Compound	Space group	Case	Method	Valence band maximum below the vacuum level [eV]
orthorhombic GaAl$_{4}$PAs$_{4}$	Imm2, orthorhombic	(1 0 0)-oriented surface, 8.0 Å film	LDA	5.56